InGaS3 [Cmc21], (010) surface
functional: band alignment in G0W0 (on r2SCAN's bands)
G0W0 ionization potential: 7.81 eV
depth of the G0W0 quasiparticle conduction band edge below the vacuum level: 4.78 eV

(0001) rhombohedral SnCdO3 surface
functional: band alignment in G0W0 (on r2SCAN's bands)
G0W0 ionization potential: 7.57 eV
E_vac − E_CBM (G0W0, most stable face): 4.43 eV